According to r2SCAN+rVV10, a free-standing (-111) slab of monoclinic (P21/c) HfO2 with 6 cation layers (lutetium doping in the innermost layers, 2 Lu in place of Hf plus 1 O vacancy per 44 Å², bare surfaces) (remark: not checked against measurements) has a mean effective coordination number of Lu of 6.3, a mean bond length of Lu of 2.201 Å, a mean Bader charge of Lu of 2.12 e, a shortest distance from Lu to Lu of 4.02 Å, a shortest distance from Lu to O vacancy of 2.21 Å and a mean change in the bond vectors far from the dopants of 0.06 Å.